crystal	symmetry	case	theory	remark	result
Ga4SnSb2Te	I-42m	-	AMSET without the carriers' screening of phonons (r2SCAN's bands fitted to HSE06's, with spin-orbit coupling)	-	hole mobility at 600 K (AMSET) 246 cm²/(V s); (S²σ)_max for hole doping (AMSET, T = 600 K) 44.1 μW/(cm K²); Seebeck coefficient calculated with AMSET at 600 K and a hole concentration of 10¹⁹ cm⁻³ 323 μV/K; dimensionless figure of merit at 600 K, optimized over hole concentration, for an assumed phonon thermal conductivity 1.34; second-best-axis μ_p at 600 K computed with AMSET 232 cm²/(V s); Fröhlich scattering rate for holes in the pristine material at 600 K 16.3 per ps
Sc2Ni3P4	P-4m2	-	DFT-r2SCAN	-	formation enthalpy -1.04 eV per atom
Zn2PI	I-42d	-	strained cells' levels (r2SCAN, without spin-orbit coupling)	-	deformation potential constant for holes 2.1 eV
Cd5In2Te8	I-4m2	-	DFT-r2SCAN	-	LTC in the direction of easiest heat flow at 300 K from the phonon Boltzmann equation at the r2SCAN level 2.89 W/(m K)
hexagonal CdS	-	-	r2SCAN+rVV10	-	net magnetic moment μ 0.00 μB/atom
rock-salt SrTe	-	-	AMSET without the carriers' screening of phonons (r2SCAN's bands fitted to HSE06's, with spin-orbit coupling)	-	n-type carrier mobility at 900 K computed with AMSET 12 cm²/(V s); maximum n-type power factor at 900 K (AMSET) 13.3 μW/(cm K²); Seebeck coefficient calculated with AMSET at 900 K and an electron concentration of 10¹⁹ cm⁻³ -430 μV/K; maximum n-type thermoelectric figure of merit at 900 K for an assumed κ_L 0.71; AMSET electron mobility along the second-best axis at 900 K 12 cm²/(V s); 1/τ_POP (electrons, pure crystal, 900 K) 374.3 per ps
Cu2GaO2(BO3) ludwigite	-	-	r2SCANh	-	calculated E_g^dir 3.05 eV; density 5.59 g/cm3; energy relative to competing phases 13 meV per atom
Li4TeO5(1 -1 0) surface	P-1	-	DFT-r2SCAN	-	surface energy σ 0.76 J/m^2
Ti2Re	P-3m1	-	the Boltzmann equation for a metal (on r2SCAN's electron-phonon coupling, with PBEsol's spin-orbit correction)	-	electronic mean free path ℓ at T = 300 K from r²SCAN, with any spin–orbit coupling correction included 5.4 nm; electron-phonon resistivity ρ_e-ph at T = 300 K 23.77 micro-ohm cm; line resistivity at 8 nm linewidth and 300 K (square cross-section, r2SCAN with any spin-orbit coupling correction) 20.0 micro-ohm cm; electron Drude lifetime τ_D at T = 300 K from r2SCAN, with spin–orbit correction if any 11.2 fs; resistivity along the most resistive direction divided by that along the least resistive (r²SCAN, any spin-orbit correction included) 2.40; ρ_ph(300 K) along the best-conducting direction (r2SCAN, SOC-corrected where applicable) 14.52 micro-ohm cm
Sr2ErNbO6	P21/c	-	DFT-r2SCAN	4f moments left out	net magnetic moment μ 0.00 μB/atom
NiGa2O4	Imma	-	r2SCAN+U	-	Λ_50 (r2SCAN+U phonon BTE, 300 K) 247.0 nm; Γ_4ph/Γ_total of heat-carrying phonons at 300 K (r2SCAN+U, BTE) 3.2 %
Pr2CF2	P-3m1	-	HSE06+D3	4f levels left out	calculated electronic band gap 1.54 eV
LaInO3	P63cm	-	DFT-r2SCAN	-	κ_lat along the a axis at 300 K from the phonon Boltzmann equation in r2SCAN 11.69 W/(m K); BTE-calculated b-direction phonon thermal conductivity κ_ph at 300 K in r2SCAN 11.69 W/(m K); κ_L along c at 300 K (r2SCAN-BTE) 13.03 W/(m K); phonon mean free path at 50% cumulative lattice thermal conductivity at 300 K (BTE, r2SCAN) 159.0 nm; directionally averaged lattice thermal conductivity κ_l at 300 K for a monoisotopic composition (Peierls–Boltzmann equation, r2SCAN) 12.20 W/(m K); four-phonon scattering fraction for heat-carrying modes at 300 K from the Boltzmann transport equation with r2SCAN 6.1 %
orthorhombic Ca2Ge	-	-	HSE06 with spin-orbit coupling where it matters, at 300 K	-	HSE06 hole DOS mass 0.68 mₑ
Ra5Nb4O15	P-3m1	-	DFT-r2SCAN	-	atomic volume 15.1 Å3/atom
K4CdAs2	R-3m	bands: hse06, direction: fastest, kelvin: 300, field: 100, length: 50, screening: 0.0088	ensemble Monte Carlo (on r2SCAN's valleys corrected by HSE06, with an input set by hand)	with an input chosen by hand	electron v_d,max 0.75 10⁷ cm/s; electric field to reach 90% of the maximum electron drift velocity 5.2 kV/cm; electron peak-velocity field 6.7 kV/cm; percentage fall in electron velocity from its maximum on doubling the field 33 %; electron drift velocity under an applied field of 100 kV/cm 0.23 10⁷ cm/s; average electron energy at 100 kV/cm 0.771 eV